{"formula": "gaseous CoCp(CO)(SMe2)", "case": "name: carbonyl(cyclopentadienyl)(dimethyl sulfide)cobalt", "xc": "ωB97M-V//ωB97X-D3(BJ)", "remark": "spin-contaminated", "Co 3d share of the extra electron's orbital in the fragmented anion [%]": 65, "Co 4s share of the extra electron's orbital in the fragmented anion [%]": 21, "C 2p share of the extra electron's orbital in the fragmented anion [%]": 8, "root-mean-square radius of the extra electron's orbital in the fragmented anion [Å]": 1.4}